Q: What does r²SCAN give for Ir self-diffusion along the symmetric Σ5 [001] tilt boundary with (210) boundary plane in fcc Ir (remark: this method missed its lab check)?
A: The energy of formation of an Ir vacancy is 1.32 eV and the iridium self-interstitial formation energy is 2.03 eV.